tetragonal FeF₃ in I4₁/amd, No. 141, Zn_{Fe} center, 1 out of 8 by hybrid DFT (HSE06) (remark: doubtful: the run may have ended in a false, metastable or unconverged electronic or spin state) -> calculated maximum gap around the Fermi energy 1.514 eV, calculated HOMO-LUMO energy gap ΔE_HL 1.514 eV, net spin magnetic moment per cell 8 μ_B
rhombohedral HfBaAs₂ in R3̄m, No. 166, V_{As}× center, 28-atom cell, μ_i = μ_i(pure element) by hybrid DFT (HSE06) (remark: doubtful: it includes the strain energy of another functional's geometry) -> ΔE_f 3.16 eV